When substitutional zirconium on the yttrium site neighboring a hydrogen interstitial defect in bixbyite yttrium(III) oxide (q = -1, point group C1) is calculated with PBEsol at r2SCAN's lattice, the mean distance from H to 4 Y neighbours (for the defect's H) is 2.309 Å.